DFT results

At the rSCAN level, SnGe7Se5Te2S (Pm, monoclinic) (remark: doubtful: it includes the strain energy of another functional's geometry) shows an energy of mixing ΔE_mix (reference states: SnGe7Se5Te3 and SnGe7Se5S3, both in space group Pm) of 7.600 meV per atom.